[r²SCAN] SrMg₂ (Imma): average Bader volume per Sr atom = 25.1 Å^3, average Bader volume per Mg atom = 37.1 Å^3
[r²SCAN] Hf₂ZrMo (P4/mmm): average Bader volume per Hf atom = 18.7 Å^3, average Bader volume per Zr atom = 22.0 Å^3, average Bader volume per Mo atom = 22.9 Å^3